Computed values

| formula | symmetry | system | theory | remark | defect formation energy [eV] |
|---|---|---|---|---|---|
| CaY2Te3 | P-3m1 | neutral Y interstitial, 24-atom cell, from the pure elements | MS0 | doubtful: it includes the strain energy of another functional's geometry | 4.7 |
| Mg3ZnIn | No. 12 | neutral V_Mg defect (next to 3 In, 7 Mg and 3 Zn), 30-atom cell, from the pure elements | DFT-LDA | doubtful: it includes the strain energy of another functional's geometry | 1.0 |
| IrCuIn4 | No. 123 | neutral V_Cu defect, 24-atom cell, from the pure elements | r2SCAN meta-GGA | - | 0.3 |
| ScZnGa5 | No. 123 | neutral Ga_Zn defect, 28-atom cell, from the pure elements | r2SCAN meta-GGA | - | 0.5 |